Calculated properties

Calculations on ordered Hf1.5Ti0.5CrSi2 in Amm2, No. 38 with MS1 yield an electronic DOS in a window of about ±0.2 eV centered on the Fermi energy of 0.433 states/eV per atom.